First-principles data

## orthorhombic ordered Zr0.25Ti1.75N (space group Amm2, #38)
PET-OMat-S (machine-learned potential) results
mean atomic volume: 12.9 Å3/atom

## Ag2CdSnSTe3 (space group Cc)
N12 results
mean atomic volume: 30.8 Å3/atom

## Ti3Ru (space group Fm-3m), at 2.5 GPa
DFT (PBEsol) results
mean atomic volume: 14.8 Å3/atom

## tetragonal zirconium platinum nickel silicide Zr2PtNi3Si4 (space group P-4m2, #115)
DFT (PBEsol) results
mean atomic volume: 14.0 Å3/atom